Calculated properties

PBE+D4 run on tetragonal In3P2As (space group I-4m2), (100) slab, slab thickness = 4.2 Å (remark: doubtful: it includes the strain energy of another functional's geometry) finished: surface energy = 0.65 J/m^2
HSE06@PBE run on InGaAl2O6 (space group P-3m1), (10-10) surface, 11.0 Å film finished: ionisation energy = 7.18 eV
PBE run on rhombohedral InAlPSb (space group R3m), (11-20) slab, slab thickness = 4.3 Å finished: ionisation energy = 5.32 eV
r2SCAN run on monoclinic FePtSi2 (space group P2_1) finished: calculated VBM–CBM gap = 0.00 eV
PBEsol run on stishovite (SiO2), (001) slab, slab thickness = 5.4 Å (remark: doubtful: it includes the strain energy of another functional's geometry) finished: surface energy = 1.88 J/m^2; vs experiment: SiO2 (amorphous): mean surface energy 0.26 J/m² (siloxane (Si-O-Si) surface)
PBE+D3(BJ) run on monoclinic Bi2Sb2SeTe5 (space group Pm), 2D sheet, 1-layer-thick film (remark: doubtful) finished: ionisation energy = 5.08 eV
r2SCAN run on rock salt PbTe, substitutional Bi impurity at the Pb site, on 1 of 16 sublattice sites finished: calculated largest energy gap near the Fermi level = 0.790 eV, calculated occupied-unoccupied gap = 0.000 eV; vs experiment: undoped PbTe (Fm-3m): band gap 0.32 eV (direct)
LDA run on In4Se3S (space group P3m1), Cl substituting for S, 1 in 4 (remark: doubtful: the moment doesn't fit the electron count, so bands are partly filled on this k-mesh) finished: net magnetic moment of the simulation cell (spin only) = 0.519 μ_B, largest local spin magnetic moment μ_spin = 0.077 μ_B
revPBE+D3(BJ) run on ilmenite MgSnO3, (11-20) slab, slab thickness = 5.3 Å finished: ionisation energy = 6.54 eV
PBE run on orthorhombic SnS (space group Pnma), (010) slab, slab thickness = 8.0 Å finished: ionisation energy = 5.09 eV; vs experiment: SnS (Pnma): ionisation energy 4.71 eV (single crystal, 300 K, XPS)
HSE06@PBE run on monoclinic LiAg3Cl4 (space group C2/m), (100) slab, slab thickness = 12.8 Å finished: conduction band minimum below the vacuum level = 4.08 eV
LDA run on ζ′-Au5Sn, neutral missing Au atom (next to 10 Au and 2 Sn), supercell size: 24 atoms (remark: doubtful) finished: average DOS within approximately ±0.4 eV of the Fermi level = 0.314 states/eV per atom
r2SCAN run on MoReSe2S2, 2D sheet finished: average DOS within approximately ±0.4 eV of the Fermi level = 0.378 states/eV per atom
WC run on orthorhombic WMo3 (space group Cmmm) (remark: doubtful: it includes the strain energy of another functional's geometry) finished: formation enthalpy = 0.00 eV per atom
PBEsol run on 6H-SiC, neutral O interstitial defect, supercell size: 48 atoms finished: maximum atomic displacement in the host lattice = 0.475 Å
r2SCAN run on CaF2 (space group Fm-3m) finished: lattice parameter a = 5.439 Å, ρ_calc = 3.223 g/cm^3, average nearest-neighbor distance ⟨dNN⟩ = 2.355 Å, Ca–neighbour distance averaged over the 8 closest atoms = 2.355 Å; vs experiment: a = 5.463 Å (fluorite), density 3.2 g/cm³ (fluorite, specific gravity)
revTPSS run on orthorhombic NaNO2 (space group Imm2), (110) slab, slab thickness = 15.2 Å finished: conduction band minimum below the vacuum level = 3.05 eV
HSE06@PBE run on tetragonal SiGe5 (space group I-4m2) finished: calculated lowest direct bandgap = 1.001 eV
PBEsol run on MgAg2La, thin (110)-oriented layer, ~10 Å thick, indexed on the ordered crystal's axes, outermost La replaced by Pb finished: average DOS within approximately ±0.2 eV of the Fermi level = 0.325 states/eV per atom
HSE06@PBE run on monoclinic GeSi2 (space group C2/c), (001) slab, hydrogen-terminated film, 6.5 Å thick finished: calculated lowest direct bandgap = 1.892 eV
vdW-DF-cx run on wurtzite LiCl, (11-20) slab, slab thickness = 7.9 Å finished: conduction band minimum below the vacuum level = 1.54 eV
PBE run on wurtzite GaN (space group P6_3mc), neutral N interstitial, supercell size: 36 atoms finished: maximum atomic displacement in the host lattice = 0.656 Å
r2SCAN run on monoclinic SnSiGe (space group Cm), (010) slab, hydrogen-terminated film, 4.2 Å thick finished: calculated VBM–CBM gap = 2.15 eV
PBE run on trigonal MgGeN2 (space group P3m1) finished: mean atomic volume = 12.3 Å3/atom
MACE-MPA-0 (machine-learned potential) run on cubic Na3AuO (space group Pm-3m) finished: arithmetic mean of the Voigt and Reuss shear moduli = 21.08 GPa, VRH Young's modulus = 52.55 GPa, elastic stiffness constant C11 = 63.70 GPa, elastic stiffness constant C12 = 20.00 GPa, elastic stiffness constant C44 = 20.58 GPa, maximum zone-centre phonon frequency ω_max of the modelled cell = 296.9 1/cm
PBE+U run on LiSiNO (space group Pca21) finished: calculated largest energy gap near the Fermi level = 5.551 eV, calculated occupied-unoccupied gap = 5.551 eV
r2SCAN run on rhombohedral ScInGa2O6 (space group R3), neutral missing Ga atom (site 2 of 2), 40-atom supercell, referenced to the pure elements finished: E_form = 9.50 eV
PBEsol run on Sc4AlN5 (space group C2/m), (100) surface, 18.0 Å film finished: vacuum work function = 3.24 eV
PBE run on NiFe, (110) film, about 9 Å thick ({100} on the underlying cubic axes), with Mn for the outermost Fe finished: average nearest-neighbor distance ⟨dNN⟩ = 2.485 Å, z_max − z_min of the atomic positions = 7.469 Å, nearest-neighbour distance from a substitution site to the rest of the slab = 2.535 Å
LDA run on hexagonal MoSeTe (space group P-6m2), substitutional As impurity at the Se site, on 1 of 8 sublattice sites finished: calculated largest energy gap near the Fermi level = 0.213 eV, calculated occupied-unoccupied gap = 0.000 eV
PBE+rVV10L run on rhombohedral PbSnSe2Te (space group R3m), substitutional I impurity at the Te site, on 1 of 7 sublattice sites (remark: doubtful: it includes the strain energy of another functional's geometry) finished: substitutional energy = -0.86 eV
PBEsol run on orthorhombic ZrTiO4 (space group Pmc2_1), (110) slab, slab thickness = 7.1 Å finished: surface energy = 0.43 J/m^2